WMoS4 (Cm), sheet, 2 layers | DFT (LDA) (remark: doubtful) | mean electron effective mass 0.77 m_e
MgZnO2 (R-3m), (10-10) surface, 4.4 Å film | DFT (PBE) | surface energy 1.71 J/m2
RuCoSi2, (001) film, about 9 Å thick, with Pd for the outermost Ru | DFT (PBEsol) | theoretical band gap 0.00 eV
L12 Pb$_{3}$La (Pm$\bar{3}$m, cubic) | RPBE (remark: doubtful) | mean Fermi velocity 4.956 10⁵ m/s